Simulation summary

[rev-vdW-DF2] atomic H adsorbed on Ru(0001) precovered with 9.8 F per nm², 1.02 nm² cell (remark: this method missed its lab check on clean surfaces): H2(g)-referenced formation energy = -0.41 eV, shift in adsorption energy vs. the clean surface (positive if weaker) = 0.21 eV
[r²SCAN] monoclinic Ga1 In1 O4 Zn1 (P2/m), (W_In–Vac_Zn) defect complex, ordered cation sublattice, most stable configuration taken separately for each charge state (remark: the supercell may bias an open shell's anisotropy; not checked against measurements): rate of change of formation energy with (001) in-plane biaxial tensile strain at charge 0 = -1 meV/%, formation energy change per unit tensile strain under [100] uniaxial stress, defect charge 0 = -37 meV/%
[ωB97M-V/SMD//B3LYP-D4 with 12 explicit outer waters] ionization of [Ru(CH3N5)(OH)(H2O)4]²⁺ in water to H⁺ and the conjugate base [Ru(CH3N5)(OH)2(H2O)3]⁺, ligand, in any protonation state: 5-aminotetrazolate (remark: this method missed its lab check; the method's mean absolute error on like measurements is 1.6 log units): pK_a at 25 °C = 4.3, ΔG° of reaction at 25 °C = 24.4 kJ/mol
[CCSD(T)//PBE0-D3(BJ)] gas-phase reaction SiMe(NMe2)3 + HF → SiF(NMe2)3 + CH4: 298 K reaction enthalpy = -166.1 kJ/mol
[r²SCAN-D4//PBE0-D3(BJ)] gas-phase reaction PF3 → PF2 + F: bond dissociation enthalpy, ΔH_298 = 536.7 kJ/mol
[ωB97X-D3(BJ)] gaseous tBuBr, name: tert-butyl bromide: Hirshfeld group charge of each CH3 = 0.02 e, net Hirshfeld charge on the carbon atom carrying no hydrogen atoms = 0.02 e, q_Hirshfeld(Br) = -0.09 e
[r²SCAN] interstitial H in amorphous In-Ga-Zn oxide (In:Ga:Zn = 3:1:1), charge -1, as a hydroxyl whose O is bonded to Ga at 2.07 Å, Ga at 2.23 Å, In at 2.26 Å, with the next O 1.82 Å from H (remark: a learned potential made the glass; this method's wavenumbers just missed their lab check): harmonic O–H bond-stretching wavenumber = 3319 cm⁻¹, d_O-H = 0.984 Å, H Bader charge = 0.60 e
[r²SCAN+rVV10] otherwise H-covered Si(001)-2×1 with rebonded SB steps, reaction AsH3(g) → AsH2* + H* (dissociative adsorption) at two neighbouring rebonded atoms at a step's foot (bare Ge and bare Ge), 4.73 nm² cell: ZPE correction to the activation barrier, relative to the adsorbed state = -0.08 eV, ΔZPE of the transition state relative to the separated reactants = -0.02 eV, zero-point vibrational energy (ZPVE) correction to the adsorption energy of the reactant before it reacts = 0.06 eV, ΔE_ZPE of the product state, referenced to the separated reactants = 0.05 eV
[PBEsol (partly with r²SCAN force constants) + T-matrix and Boltzmann transport] α-Al2O3, In_Al center, off-site In, q = -2, direction-averaged, carrier scattering not included (remark: the same calculation in r2SCAN missed its lab check on dopants that give free carriers; the defect's scattering is probably a little low; may not be converged in the phonon mesh): phononic thermal conductivity at 300 K with 1 × 10¹⁷ defects per cubic centimeter = 36.4 W/m-K, κph (T = 300 K, n_def = 1 × 10¹⁸ cm⁻³) = 36.1 W/m-K, lattice thermal conductivity κl (300 K, 1e19 defects/cm³) = 33.6 W/m-K, phononic thermal conductivity at 300 K with 1 × 10²⁰ defects per cubic centimeter = 23.6 W/m-K, 300 K lattice thermal conductivity at a defect density of 1E21 cm-3 = 10.3 W/m-K
[r²SCAN+rVV10//rev-vdW-DF2] the reaction CH3CH* → CH3* + CH* on Mo(111) (remark: not checked against measurements): reaction energy for separately adsorbed reactants and products = -0.70 eV
[r²SCAN+rVV10] the (110) surface of polar orthorhombic (Pca21) Hf0.5Zr0.5O2, polar axis c, with water at a chemical potential of -1.0 eV from a free molecule's energy at 0 K, lowest termination found (remark: not checked against measurements): water coverage = 8.1 H2O per nm²
[HISS] F_O in amorphous In-Ga oxide (In:Ga = 2:1), at an O site with original bond lengths of 1.87 and 1.92 Å (Ga–O) and 2.24 Å (In–O) (remark: a learned potential made the glass; not checked against measurements; one site in one model; may include the glass's own relaxation; includes a lasting rearrangement of the glass): Ec − ε(+1/−1) = -0.42 eV